Computed values

With LAK on r2SCAN geometries, we obtain for an In atom (bonded to 6 O at 2.05 to 2.50 Å) in InGaZnO<sub>4</sub> in the amorphous state (quenched structure 4, no defects) (remark: such values missed their lab check, which had only other elements; a learned potential made the glass) a ¹¹⁵In quadrupolar coupling constant C_Q of -119 MHz.